a-In2O3, O atom (neighbours In at 2.08 Å (which has 5 O), In at 2.13 Å (5 O), In at 2.38 Å (6 O), In at 2.64 Å (6 O); 3.89 Å from the defect) at an O vacancy (charge 0; the missing O was bonded to 4 In; nearest metals In at 1.8 Å, In at 2.2 Å, In at 2.9 Å, In at 3.0 Å and In at 3.1 Å); DFT-r2SCAN (remark: such values missed their lab check; a learned potential made the glass; it may ionize in a larger cell; includes a lasting rearrangement of the glass; the sign means little, as η is near 1); NQCC C_Q for ¹⁷O: -4.22 MHz; quadrupolar asymmetry parameter η_Q: 0.89
low-density amorphous structure of InGaZnO4 at 5.53 grams per cubic centimetre, O atom (bonded to 2 In and 1 Zn; 3.65 Å from the defect) at an O vacancy holding two H (charge 0; as two H on metals; the missing O was bonded to 1 In, 1 Ga and 1 Zn; nearest metals Zn at 2.6 Å, In at 2.6 Å, Ga at 2.7 Å, Zn at 2.9 Å and Zn at 3.2 Å); LAK on r2SCAN geometries (remark: such values missed their lab check; a learned potential made the glass); NQCC C_Q for ¹⁷O: 1.51 MHz
a-Ga2O3, O atom (bonded to 2 Ga; 3.56 Å from the defect) at interstitial H (charge +1; as a hydroxyl; nearest metals Ga at 2.4 Å, Ga at 2.5 Å, Ga at 2.7 Å, Ga at 3.1 Å and Ga at 3.3 Å); DFT-r2SCAN (remark: such values missed their lab check; a learned potential made the glass; includes a lasting rearrangement of the glass); NQCC C_Q for ¹⁷O: -5.93 MHz; quadrupolar asymmetry parameter η_Q: 0.67
amorphous In-Ga-Zn oxide (In:Ga:Zn = 2:1:1), O atom (bonded to 1 In, 1 Ga and 1 Zn; 3.07 Å from the defect) at an O vacancy (charge +2; the missing O was bonded to 2 In, 1 Ga and 1 Zn; nearest metals In at 2.1 Å, Zn at 2.4 Å, Ga at 2.4 Å, In at 2.7 Å and In at 3.5 Å); LAK on r2SCAN geometries (remark: such values missed their lab check; a learned potential made the glass; the structure isn't a minimum in HSE06); NQCC C_Q for ¹⁷O: 4.74 MHz
amorphous ternary oxide containing indium and zinc in a mole ratio of 1 to 3, O atom (bonded to 1 In and 3 Zn at 1.95 to 2.09 Å), quenched structure 2, no defects; r2SCAN with semicore states (remark: such values missed their lab check; a learned potential made the glass); NQCC C_Q for ¹⁷O: -1.74 MHz
amorphous multicomponent oxide with In, Ga and Zn cations in a mole ratio of 1:3:2, O atom (bonded to 1 In and 2 Ga at 1.82 to 2.16 Å), quenched structure 1, no defects; r2SCAN with semicore states (remark: such values missed their lab check; a learned potential made the glass); NQCC C_Q for ¹⁷O: 3.98 MHz
amorphous multicomponent oxide with In, Ga and Zn cations in a mole ratio of 1:1:2, O atom (bonded to 1 In and 3 Zn; to 1 Ga and 2 Zn without the defect; 2.38 Å from the defect) at interstitial H (charge -1; as a hydroxyl; nearest metals Zn at 2.4 Å, Zn at 2.5 Å, In at 2.7 Å, Zn at 2.8 Å and Zn at 3.3 Å); LAK on r2SCAN geometries (remark: such values missed their lab check; a learned potential made the glass; metals trap two of the electrons, and in HSE06 such forms are almost never as stable as charge +1; includes a lasting rearrangement of the glass); NQCC C_Q for ¹⁷O: 1.64 MHz
amorphous ternary oxide containing indium and zinc in a mole ratio of 1 to 2, O atom (bonded to 3 In and 2 Zn at 2.10 to 2.30 Å), quenched structure 2, no defects; LAK on r2SCAN geometries (remark: such values missed their lab check; a learned potential made the glass); NQCC C_Q for ¹⁷O: -1.80 MHz
amorphous In-Ga oxide (In:Ga = 1:1), O atom (bonded to 3 Ga; 3.48 Å from the defect) at an O vacancy holding two H (charge +2; as one H on metal and a hydroxyl; the missing O was bonded to 1 In and 2 Ga; nearest metals In at 2.0 Å, Ga at 2.2 Å, Ga at 2.2 Å, Ga at 3.2 Å and In at 3.3 Å); DFT-r2SCAN (remark: such values missed their lab check; a learned potential made the glass; the structure isn't a minimum in HSE06); NQCC C_Q for ¹⁷O: 5.97 MHz; quadrupolar asymmetry parameter η_Q: 0.16
amorphous multicomponent oxide with In, Ga and Zn cations in a mole ratio of 3:1:1, O atom (of a hydroxyl; neighbours In at 2.07 Å (which has 5 O), In at 2.26 Å (7 O); H at 0.983 Å; 0.98 Å from the defect) at interstitial H (charge -1; as a hydroxyl; nearest metals In at 2.4 Å, In at 2.5 Å, In at 2.9 Å, Ga at 2.9 Å and Ga at 3.3 Å); LAK on r2SCAN geometries (remark: such values missed their lab check; a learned potential made the glass; metals trap two of the electrons, and in HSE06 such forms are almost never as stable as charge +1); NQCC C_Q for ¹⁷O: 6.27 MHz; quadrupolar asymmetry parameter η_Q: 0.81
amorphous multicomponent oxide with In, Ga and Zn cations in a mole ratio of 1:3:6, O atom (bonded to 1 In, 1 Ga and 1 Zn; to 1 In and 2 Zn without the defect; 2.78 Å from the defect) at an O vacancy holding one H (charge +1; as H on metal; the missing O was bonded to 1 In, 2 Ga and 1 Zn; nearest metals Ga at 1.8 Å, Zn at 1.9 Å, In at 2.6 Å, Ga at 2.9 Å and Ga at 3.3 Å); HSE06 on r2SCAN geometries (remark: such values missed their lab check; a learned potential made the glass; includes a lasting rearrangement of the glass); NQCC C_Q for ¹⁷O: 5.61 MHz
amorphous In-Ga-Zn oxide (In:Ga:Zn = 2:1:2), O atom (bonded to 2 In and 2 Zn; 3.17 Å from the defect) at an O vacancy (charge 0; the missing O was bonded to 1 In, 1 Ga and 1 Zn; nearest metals Ga at 1.5 Å, Zn at 1.6 Å, In at 2.2 Å, Zn at 3.3 Å and Zn at 3.4 Å); LAK on r2SCAN geometries (remark: such values missed their lab check; a learned potential made the glass); NQCC C_Q for ¹⁷O: 1.66 MHz
amorphous multicomponent oxide with In, Ga and Zn cations in a mole ratio of 1:2:1, O atom (bonded to 1 In and 2 Ga; 3.80 Å from the defect) at an O vacancy holding two H (charge +2; as one H on metal and a hydroxyl; the missing O was bonded to 1 Ga and 3 Zn; nearest metals Zn at 1.8 Å, Zn at 1.9 Å, Zn at 2.1 Å, Ga at 2.4 Å and In at 3.4 Å); HSE06 on r2SCAN geometries (remark: such values missed their lab check; a learned potential made the glass); NQCC C_Q for ¹⁷O: 5.55 MHz
amorphous In-Zn oxide (In:Zn = 1:5), O atom (bonded to 2 In and 1 Zn; 2.86 Å from the defect) at an O vacancy holding two H (charge 0; as two H on metals; the missing O was bonded to 3 In; nearest metals In at 2.0 Å, In at 2.3 Å, In at 2.8 Å, Zn at 3.5 Å and Zn at 3.6 Å); LAK on r2SCAN geometries (remark: such values missed their lab check; a learned potential made the glass); NQCC C_Q for ¹⁷O: 4.83 MHz
amorphous multicomponent oxide with In, Ga and Zn cations in a mole ratio of 4:2:3, O atom (bonded to 2 In, 1 Ga and 1 Zn at 1.97 to 2.20 Å), quenched structure 6, no defects; DFT-r2SCAN (remark: such values missed their lab check; a learned potential made the glass); NQCC C_Q for ¹⁷O: -2.33 MHz; quadrupolar asymmetry parameter η_Q: 0.41
amorphous multicomponent oxide with In, Ga and Zn cations in a mole ratio of 5:1:6, O atom (bonded to 2 In and 2 Zn; 2.42 Å from the defect) at an O vacancy (charge +2; the missing O was bonded to 4 In; nearest metals In at 1.7 Å, In at 2.1 Å, In at 2.3 Å, In at 2.5 Å and Zn at 3.2 Å); LAK on r2SCAN geometries (remark: such values missed their lab check; a learned potential made the glass; includes a lasting rearrangement of the glass); NQCC C_Q for ¹⁷O: 1.95 MHz
amorphous multicomponent oxide with In, Ga and Zn cations in a mole ratio of 1:1:4, O atom (bonded to 1 In and 3 Zn; 2.80 Å from the defect) at an O vacancy holding one H (charge +1; as H on metal; the missing O was bonded to 1 In and 3 Zn; nearest metals Zn at 1.7 Å, Zn at 1.9 Å, In at 2.2 Å, Zn at 2.5 Å and Ga at 3.6 Å); DFT-r2SCAN (remark: such values missed their lab check; a learned potential made the glass); NQCC C_Q for ¹⁷O: -1.29 MHz; quadrupolar asymmetry parameter η_Q: 0.23
amorphous ternary oxide containing indium and gallium in a mole ratio of 3 to 1, O atom (bonded to 2 In and 2 Ga at 1.86 to 2.20 Å), quenched structure 3, no defects; DFT-r2SCAN (remark: such values missed their lab check; a learned potential made the glass); NQCC C_Q for ¹⁷O: 1.92 MHz; quadrupolar asymmetry parameter η_Q: 0.77
amorphous In-Ga-Zn oxide (In:Ga:Zn = 2:3:1), O atom (bonded to 2 In and 1 Ga; 2.12 Å from the defect) at an O vacancy (charge +2; the missing O was bonded to 1 In and 2 Ga; nearest metals In at 2.2 Å, Ga at 2.2 Å, Ga at 2.3 Å, In at 3.4 Å and Zn at 3.4 Å); DFT-r2SCAN (remark: such values missed their lab check; a learned potential made the glass); NQCC C_Q for ¹⁷O: 5.70 MHz; quadrupolar asymmetry parameter η_Q: 0.74
amorphous multicomponent oxide with In, Ga and Zn cations in a mole ratio of 3:1:2, O atom (bonded to 1 Ga and 3 Zn; 2.95 Å from the defect) at interstitial H (charge +1; as a hydroxyl; nearest metals Zn at 2.4 Å, In at 2.5 Å, In at 2.7 Å, Ga at 3.0 Å and In at 3.0 Å); DFT-r2SCAN (remark: such values missed their lab check; a learned potential made the glass); NQCC C_Q for ¹⁷O: -0.59 MHz; quadrupolar asymmetry parameter η_Q: 0.89
amorphous ternary oxide containing gallium and zinc in a mole ratio of 2 to 1, O atom (bonded to 1 Ga and 3 Zn; 3.19 Å from the defect) at an O vacancy holding one H (charge -1; as H on metal; the missing O was bonded to 2 Ga and 2 Zn; nearest metals Ga at 1.1 Å, Ga at 1.7 Å, Zn at 2.5 Å, Ga at 3.2 Å and Zn at 3.4 Å); HSE06 on r2SCAN geometries (remark: such values missed their lab check; a learned potential made the glass; metals trap two of the electrons, and in HSE06 such forms are almost never as stable as charge +1; includes a lasting rearrangement of the glass); NQCC C_Q for ¹⁷O: 3.81 MHz
amorphous In-Zn oxide (In:Zn = 5:1), O atom (bonded to 3 In; 1.76 Å from the defect) at an O vacancy (charge +2; the missing O was bonded to 4 In; nearest metals In at 2.3 Å, In at 2.5 Å, In at 2.6 Å, In at 2.7 Å and Zn at 3.2 Å); DFT-r2SCAN (remark: such values missed their lab check; a learned potential made the glass); NQCC C_Q for ¹⁷O: 5.81 MHz; quadrupolar asymmetry parameter η_Q: 0.33
amorphous multicomponent oxide with In, Ga and Zn cations in a mole ratio of 5:1:3, O atom (bonded to 2 In and 2 Zn; 2.97 Å from the defect) at an O vacancy (charge +2; the missing O was bonded to 3 In; nearest metals In at 2.3 Å, In at 2.6 Å, In at 2.6 Å, Zn at 2.9 Å and In at 2.9 Å); DFT-r2SCAN (remark: such values missed their lab check; a learned potential made the glass; the sign means little, as η is near 1); NQCC C_Q for ¹⁷O: -1.72 MHz; quadrupolar asymmetry parameter η_Q: 0.97
amorphous multicomponent oxide with In, Ga and Zn cations in a mole ratio of 10:1:1, O atom (bonded to 4 In; 2.60 Å from the defect) at an O vacancy holding one H (charge -1; as H on metal; the missing O was bonded to 4 In; nearest metals In at 2.2 Å, In at 2.2 Å, In at 2.2 Å, In at 2.3 Å and In at 3.6 Å); DFT-r2SCAN (remark: such values missed their lab check; a learned potential made the glass; it may ionize in a larger cell; metals trap two of the electrons, and in HSE06 such forms are almost never as stable as charge +1); NQCC C_Q for ¹⁷O: -2.41 MHz; quadrupolar asymmetry parameter η_Q: 0.30